Simulation summary

1. hydroxylated α-cristobalite SiO$_2$(101) with 4.9 single silanols per nm², reaction O-H* + InMe3 → O-InMe2* + CH4 (first ligand exchange), lateral cell area of 1.63 nm²: r²SCAN+rVV10 r(In-O), bond formed, in the product geometry 2.12 Å
2. hydroxylated bixbyite In2O3(111), with 3.4 bridging OH per nm², reaction O-H* + InMe3 → O-InMe2* + CH4 (first ligand exchange), 1.78 nm² cell: r²SCAN+rVV10 r(In-O), bond formed, in the product geometry 2.27 Å
3. hydroxylated wurtzite ZnO(0001), with 5.6 bridging OH per nm², reaction O-InMe2* + H2O → O-InMe(OH)* + CH4 (co-reactant's ligand exchange; following O-H* + InMe3 → O-InMe2* + CH4; the grafted In is bonded to one O and one OH of the surface), 1.08 nm² cell: r²SCAN+rVV10 (remark: the polar slab has an unscreened field) r(In-O), bond formed, in the product geometry 2.19 Å